| Formula | Space group | Case | Functional | Remark | Result |
|---|---|---|---|---|---|
| ordered GeS0.5Se0.5 | - | two-dimensional (2D) nanosheet, in-plane ε_xx = ε_yy = +1% | WC | without LO-TO splitting | maximum zone-center phonon frequency (no LO-TO splitting) 311 cm^-1 |
| ordered ReSe1.25Te0.75 | #156 | - | DFT (LDA) | doubtful: it includes the strain energy of another functional's geometry | formation energy 0.0 eV atom⁻¹ |
| EuMn2Sb2 | #156 | P = 6 GPa | DFT (r2SCAN) | - | largest atomic spin magnetic moment 6.794 Bohr magnetons |
| ordered InTe0.5S0.5 | #38 | - | PET-OMat-S (machine-learned potential) | - | volume per atom 30 Å3/atom |